Calculated properties

formula & symmetry & system & theory & result \\
\hline
CrB-type VB & Cmcm & - & DFT (r2SCAN) & DOS within ~0.2 eV of EF 0.288 states/eV per atom; mean magnitude of the group velocity on the Fermi surface 4.147 10⁵ m/s \\
ZnHg3S2Se2 & Fmm2 & - & hybrid DFT (HSE06) & formation energy -0.4 eV per atom \\
La8P4Se2S & C2/m & -0.8% uniaxial strain along [010] & DFT (r2SCAN) & DOS within ~0.4 eV of EF 0.545 states/eV per atom; total energy per atom referenced to zero strain 0.872 meV/atom; longitudinal stress in uniaxial tension (+) or compression (−) -1.212 GPa \\
CCl4 & C2/c & at a pressure of 8 GPa & RS-DDH & computed smallest direct gap 6.893 eV \\
Ba5Ga5Sn & P-6m2 & -2.4% biaxial strain in the (0001) plane & DFT-PBEsol & DOS within ~0.4 eV of EF 0.465 states/eV per atom; total energy per atom referenced to zero strain 6.093 meV/atom; half-trace of the in-plane stress tensor (compression negative) -1.430 GPa \\
Mn5Ge2 & C2/c & - & PET-OMat-S (machine-learned potential) & compression modulus 111 GPa \\
SeO2 & Pmc21 & (100) biaxial strain, ε = +0.75% & PBE0 & computed band-gap energy 5.9 eV \\
CoAu2In2 & P3m1 & - & DFT (r2SCAN) & net magnetization 0.3 Bohr magnetons per atom \\